Simulation summary

Within r²SCAN+rVV10, Ta on As's site in alpha-As2Te3 in C2/m (on the 4i site with 6 Te neighbours at a mean 2.87 Å) (remark: this charge state isn't settled) is found to have a Ta–Te nearest-neighbour bond length for charge +2 of 2.63 Å, a Δr(Ta) from the lattice site, q = +2 of 0.06 Å, a Ta–As nearest-neighbour bond length for charge 0 of 2.73 Å, a Δr(Ta) from the lattice site, q = 0 of 0.56 Å, a Ta–As nearest-neighbour bond length for charge -1 of 2.68 Å and a Δr(Ta) from the lattice site, q = -1 of 0.55 Å.